Simulation summary

Q: What does HLE16 give for In3Al4P6As [R3m]?
A: The hole effective mass (harmonic mean over directions) is 0.411 mₑ.

Task: estimate the LDA result for K2OsO2BrCl3 [Fmm2] (remark: doubtful).
Answer: hole effective mass (harmonic mean over directions) 1.732 mₑ